First-principles data

Calculations on a Nb-for-Te substitution (site 1 of 2) in a sheet of Te2As2S (1 out of 12) with r2SCAN yield a computed maximum gap around the Fermi energy of 0.529 eV.